First-principles data

Formula, System, Functional, "Chlorine-aluminum distance in the transition-state geometry, for the bond that forms [Å]", "Titanium-fluorine distance in the transition-state geometry, for the bond that forms [Å]", Ti-Cl separation at the saddle point (bond broken in the reaction) [Å], F-Al separation at the saddle point (bond broken in the reaction) [Å], Lower bound on the imaginary frequency of the transition state [1/cm]
α-AlF3(01-12) at the hexacoordinated surface site, "ligand transfer F* + TiCl4 → Cl* + TiFCl3, which hands Cl to a top Al atom (originally bonded to 6 F), 1.92 nm² supercell", r²SCAN+rVV10, 2.88, 1.76, 3.86, 2.60, 72